Computed values

Hf2HgZnLa2As6 (Pm, monoclinic)
functional: PET-OMat-S (machine-learned potential)
remark: doubtful: the cell and its end members may not have kept one structure
energy of mixing ΔE_mix (reference states: LaZnHfAs3 and LaHgHfAs3, both in space group P21/m): 15.68 meV/atom